Simulation summary

We ran transition-state theory on rev-vdW-DF2//r²SCAN+rVV10 on the reaction [CHO2]* + MoCl5 → Cl* + [CHO2]MoCl4* at a full inhibitor layer of HCOOH (bound by HCOOH + OH* → CHO2* + H2O; 4.5 per nm²) on a-Al2O3 (7.2 OH/nm²) (1.11 nm² cell, gas at 10 Pa) (remark: not checked against measurements; an unconfirmed saddle; one patch of a glass that a learned potential made; the slab has a lower form; with estimated vibrations) and found that its log10 of the surface reaction rate constant relative to the adsorbed state, k in s⁻¹, T = 400 °C is 3.3.
When the reaction O-H* + Ru(EtCp)(NC4H4) → O-Ru(NC4H4)* + EtCpH (Ru(EtCp)(NC4H4) = (ethylcyclopentadienyl)(pyrrolyl)ruthenium) on a-HfO2 (6.7 OH/nm²) (1.19 nm² cell, gas at 10 Pa) is calculated with transition-state theory on rev-vdW-DF2//r²SCAN+rVV10 (remark: this method missed its lab check on sticking probabilities; one patch of a glass that a learned potential made; with estimated vibrations), the log10 of the surface reaction rate constant relative to the adsorbed state, k in s⁻¹, T = 250 °C is -8.7.
We ran transition-state theory on rev-vdW-DF2//r²SCAN+rVV10 on the reaction HfCp(OMe)3 → Hf(C5H5)(OMe)2* + OMe* (HfCp(OMe)3 = (cyclopentadienyl)trimethoxohafnium) on bare ruthenium(0001) (1.01 nm² cell, gas at 10 Pa) (remark: this method missed its lab check on sticking probabilities; with estimated vibrations) and found that its log10 of the surface reaction rate constant relative to the adsorbed state, k in s⁻¹, T = 250 °C is 8.8.
We ran transition-state theory on rev-vdW-DF2//r²SCAN+rVV10 on the reaction RuCp2 → C10H9Ru* + H* (by C-H scission, with the H going to the surface's N; RuCp2 = bis(cyclopentadienyl)ruthenium) at a full inhibitor layer of butylphosphonic acid (bound by BuPO3H2 → PC4H10O3* + ½ H2; 5.6 per nm²) on bare TiN(100) (1.78 nm² cell, gas at 10 Pa) (remark: not checked against measurements; a surface atom is drawn up, over an unknown barrier; from a constrained structure, not a true saddle; its electronic state is in doubt; with estimated vibrations) and found that its log10 of the surface reaction rate constant relative to the adsorbed state, k in s⁻¹, T = 250 °C is -127.8.